Computed values

When Cu(IO3)2 (P21) is calculated with r2SCAN+U, the magnetic moment is 0.0 μB/atom.
We ran r2SCAN on pyrochlore lutetium stannate and found that its electronic permittivity by r2SCAN is 4.06.
When HfIrZn (Pnma) (double counting: fixed, bands: r2scan, kelvin: 600) is calculated with r2SCAN+DMFT at 600 K with a fixed double counting, paramagnetic, the paramagnet's gap by DMFT is 0.0 eV, the mass enhancement by DMFT is 1.01, the electronic heat capacity coefficient γ by DMFT, per formula unit is 2.4 mJ/(mol K²), the lasting local moment by DMFT is 0.02 μB and the instantaneous local moment by DMFT is 1.218 μB.
We ran r2SCAN+rVV10 on a (11-23) slab of trigonal In2BiSe (P-3m1) and found that its surface energy is 0.5 J/m2.
We ran HSE06 on tetragonal Sr2SiO3Cl2 (I4/m) and found that its theoretical least direct gap is 6.69 eV.
We ran HSE06 on zinc-blende GeSi and found that its theoretical least direct gap is 2.55 eV.
When SrReO4 (I41/a) is calculated with r2SCAN+DMFT at 600 K, the magnetic ions' share of the states at the poorer edge of the gap by DMFT, taken as 0 if there is no gap or a wide band sets it is 60 %.
We ran r2SCAN on hexagonal TiGa6 (P63/mmc) and found that its shear modulus is 48 GPa and its Young's modulus is 122 GPa.
We ran r2SCAN on In3AlN4 (Cm) and found that its volume is 14 Å³/atom.
We ran r2SCAN on a (100) slab of tetragonal NaFe4B4 (P42/n) and found that its work function is 3.0 eV.
When Nb2CS MAX phase is calculated with r2SCAN, the theoretical band gap is 0.0 eV. Experimentally, it has a band gap of 0 eV (a metal, no gap).
When orthorhombic RbKS (Pnma) is calculated with r2SCAN, the bulk modulus is 20 GPa.
We ran r2SCAN on rhombohedral Co3Zn2Ge2 (R-3m) and found that its formation energy is 0.0 eV/atom.
When trigonal Ba5V5O14 (P-3m1) is calculated with r2SCAN, the density is 5.57 g/cm³, the energy above competing phases is -2 meV/atom and the cohesive energy is 6.03 eV/atom.
We ran r2SCAN on Dy3NiSi2 (Pnma) (remark: 4f levels left out) and found that its theoretical band gap is 0.0 eV.
We ran r2SCAN on CrRh4 (I4/m) and found that its volume is 14 Å³/atom.